DFT results

ordered Hf0.5Zr0.5O2 (space group No. 7), W interstitial (W_i), ordered alloy, at the energy minimum of the migration path | PBEsol (remark: a rival form or path lies close; not checked against measurements) | V_rel (q = +2, EF = VBM): 16.1 Å³ | defect relaxation volume in charge state +2 at EF = E_CBM: 20.6 Å³
C (space group No. 227), Pd interstitial (Pd_i), most stable configuration on the diffusion path | PBEsol (remark: the same calculation in r2SCAN missed its lab check) | relaxation volume ΔV_rel of the 0 charge state: 22.8 Å³